Computed values

Q: What does MACE-MPA-0 (machine-learned potential) give for Ga3SbS4 (I4/mmm)?
A: The bulk modulus B_0 is 58 GPa.

Task: estimate the vdW-DF-C09 result for a Nb-on-Ta substitution (Nb_Ta) (8-fold site) in Ta2Se (P4/nmm, no. 129) (1 in 16).
Answer: density of states within about 0.4 eV of the Fermi energy 0.541 states/eV per atom

Task: estimate the PBE result for HfTiNbN3 (Imm2, no. 44) (remark: doubtful: it includes the strain energy of another functional's geometry).
Answer: E_form -1.46 eV/atom

Task: estimate the PBE result for ordered Pt2Ge0.25Si0.75 (Pm, no. 6).
Answer: density ρ 15.59 g/cm3, mean nearest-neighbor separation 2.404 Å, length of lattice vector a 6.520 Å, unit-cell parameter b 3.702 Å, lattice parameter c 7.576 Å and conventional unit cell angle β 90.49 degrees

Q: What does PBE give for the (11-20) surface of TiS (titanium monosulfide) (P-6m2, no. 187) (11.4 Å film)?
A: The vacuum work function is 3.64 eV.

Q: What does PBE give for a (0001)-oriented hexagonal germania surface (7.6 Å film)?
A: The ionisation energy is 8.26 eV.

Q: What does r2SCAN give for the (11-20) surface of SiC3 (R3m) (4.2 Å film) (remark: doubtful: it includes the strain energy of another functional's geometry)?
A: The E_surf is 1.94 J m-2.

Q: What does PBE give for a two-dimensional crystal of ScSbSeSTe?
A: The E_form is -0.85 eV/atom.

Task: estimate the optB86b-vdW result for a two-dimensional crystal of ordered InTe0.5Se0.5 (R3m, no. 160) (3 layers) (remark: doubtful).
Answer: ionisation energy 4.97 eV

Task: estimate the PBEsol result for a (001)-oriented α-zirconium monosilicide surface (7.9 Å film).
Answer: density of states within about 0.2 eV of the Fermi energy 0.907 states/eV per atom

Task: estimate the PBEsol result for a (11-20)-oriented YGa2 surface (P6/mmm, no. 191) (12.7 Å film).
Answer: vacuum work function 4.34 eV

Q: What does PBE give for a neutral Al-on-Zr antisite (Al_Zr) in hexagonal Laves phase zirconium dialuminide (36-atom cell)?
A: The average outward relaxation of the first-neighbor shell around the defect is 0.006 Å and the maximum atomic displacement in the host lattice is 0.132 Å.

Task: estimate the PET-MAD-S 1.6 (machine-learned potential) result for AgCuBr2 (R3m, no. 160) (remark: without LO-TO splitting).
Answer: ω_max(Γ) 172 cm^-1

Q: What does PBEsol give for the (001) surface of InBi (indium bismuthide) (P4/nmm, no. 129) (9.7 Å film) (remark: doubtful)?
A: The density of states within about 0.2 eV of the Fermi energy is 0.331 states/eV per atom.

Task: estimate the PET-OMat-S (machine-learned potential) result for Cu substituting for Pt in Mo6PtAl (Pm-3) (1 in 4).
Answer: substitution energy 1.55 eV

Q: What does r2SCAN give for a (110)-oriented NiCu2Al surface (F-43m, no. 216) (10.1 Å film)?
A: The vacuum work function is 4.88 eV.